clean Ru(0001), reaction Hf(NEtMe)4 → C12H31HfN4* + H* (by C-H scission; Hf(NEtMe)4 = tetrakis(ethylmethylamido)hafnium) at a full inhibitor layer of aniline (bound by aniline → C6H6N* + ½ H2; 1.9 per nm²), less one molecule per cell,, surface cell area 1.57 nm² by r²SCAN+rVV10 → Bader partial charge on the reacting Ru atom in the transition-state structure 0.04 e, Bader partial charge on the reacting C atom in the transition-state structure 0.26 e, Bader partial charge on the reacting H atom in the transition-state structure -0.03 e